orthorhombic Pt2RhIrO8 (space group Immm) was studied in PW91, where its calculated band gap equals 0.00 eV. Within AM05, the (001) surface of diamond cubic Si (space group Fd-3m) (5.4 Å film, hydrogen-capped) is found to have a surface energy relative to the bulk and H2 molecules of 0.460 J/m². Within DFT-PBEsol, tetragonal YGe2NbO8 (space group I-4) is found to have a lattice constant a of 4.863 Å and a lattice constant c of 10.68 Å. The (1 1 0) surface of cubic HgBa (space group Pm-3m) (14.4 Å thick film) was studied in DFT-r2SCAN (remark: doubtful: it includes the strain energy of another functional's geometry), where its surface energy equals 0.47 J/m². trigonal Cd2MgO3 (space group P-3m1) was studied in B3LYP, where its calculated widest gap near the Fermi level equals 2.344 eV and its calculated gap between filled and empty levels equals 2.344 eV. A zinc substitutional on boron in cubic BSb (1 of 27 replaced) was studied in DFT (LDA), where its substitution energy equals 0.80 eV. Within DFT-PBEsol, the (1 0 0) surface of D022 Al3Ta (7.7 Å thick film) is found to have a density of states within about 0.2 eV of the Fermi level of 0.514 states/eV per atom. hexagonal ZrHfN2 (space group P-6m2) was studied in rSCAN, where its density of states within about 0.4 eV of the Fermi level equals 0.248 states/eV per atom.